According to HSE06, trigonal Pd$_{2}$In$_{3}$ [P-3m1] (uniaxial strain ε = +2% along [11-20]) has an electronic DOS in a window of about ±0.2 eV centered on the Fermi energy of 0.233 states/eV per atom, a strain-induced change in total energy of 2.479 meV/atom and a longitudinal stress in uniaxial tension (+) or compression (−) of 2.172 GPa. At the LDA level, Hf4RhIn [P4/mmm] shows an electronic DOS in a window of about ±0.2 eV centered on the Fermi energy of 0.713 states/eV per atom. At the MS2 level, hexagonal V$_{4}$SnC$_{2}$Se [P-6m2] shows an electronic DOS in a window of about ±0.2 eV centered on the Fermi energy of 0.658 states/eV per atom. At the WC level, rhombohedral Sr$_{2}$RuGa [R3m] shows an electronic DOS in a window of about ±0.2 eV centered on the Fermi energy of 0.821 states/eV per atom and a mean Fermi speed of 3.613 10⁵ m/s.